DFT results

## La3Pt9ZnB2 (#164), N at the B position, on 1 of 4 sublattice sites
DFT-PBEsol results
DOS within ~0.4 eV of EF: 0.257 states/eV per atom

## ordered Mg0.5Zn0.5Pd (#139), neutral vacancy on the Pd sublattice, supercell of 32 atoms
HSEsol results
DOS within ~0.4 eV of EF: 0.228 states/eV per atom